Computed values

PBE predicts that a neutral missing titanium atom (V_Ti) in HfZrTiN3 (P3m1) (24-atom cell, from the pure elements) has a ΔEf of 2.96 eV. PBE gives a neutral sulfur self-interstitial (S_i) in HfSSe (P-6m2) (24-atom cell, from the pure elements) (remark: doubtful: it includes the strain energy of another functional's geometry) a ΔEf of 0.40 eV. PBEsol predicts that a neutral phosphorus antisite on the arsenic site (P_As) in Ga3AlP3As (R3m) (32-atom cell, from the pure elements) has a ΔEf of -0.25 eV. PET-OMat-S (machine-learned potential) predicts that a neutral interstitial nitrogen atom (N_i) in IrSi2 (Fm-3m) (48-atom cell, Si-rich) has a ΔEf of 1.45 eV.